First-principles data

MoOBr4 on the Si-terminated (110) surface of Mo5Si3 was studied in optB88-vdW//rev-vdW-DF2 (remark: the same calculation in rev-vdW-DF2 missed its lab check), where its surface binding energy of the adsorbate, Eb (negative if bound) equals -3.76 eV and its E_f (vs. Mo(s), HBr(g), H2O(g), H2(g)) equals -5.17 eV.
An O monovacancy complexed with a F atom occupying an O lattice site in alpha-quartz SiO2 [P3221] (net magnetization 1 μB (q = 0), 0 μB (q = -1), metastable geometry for q = 0) was studied in HISS + one-dimensional multiphonon theory with HSE06 coupling (remark: it has rearranged away from the named sites; one vibration describes it poorly; near or past the s-wave limit, so it only shows fast capture; such values missed their lab check badly, and real capture can be far faster), where its σn (direct multiphonon, 300 K, q = 0) equals 1.8e-13 cm².
An O atom (of a hydroxyl; neighbours Zn at 2.07 Å (which has 4 O), In at 2.16 Å (5 O), In at 2.20 Å (6 O); H at 0.966 Å; 0.97 Å from the defect) at interstitial H (charge +1; as a hydroxyl; nearest metals Zn at 2.5 Å, Zn at 2.6 Å, In at 2.6 Å, In at 2.6 Å and Zn at 2.8 Å) in amorphous In-Zn oxide (In:Zn = 1:2) was studied in r2SCAN with a full core hole (remark: such values missed their lab check; a learned potential made the glass), where its O K-edge XANES onset shift (same atom, with defect minus without) equals 1.11 eV and its O K-edge XANES centroid shift (same atom, with defect minus without) equals 0.94 eV.
the dissociation of Al(N(CH3)2)F2* into Al(N(CH3)2)F* and F* on Al-terminated NiAl(100) was studied in r2SCAN+rVV10//rev-vdW-DF2 (remark: the same calculation in rev-vdW-DF2 missed its lab check), where its forward activation barrier from the adsorbed reactant equals 0.57 eV and its ETS − E(gas-phase reactant) equals -2.81 eV.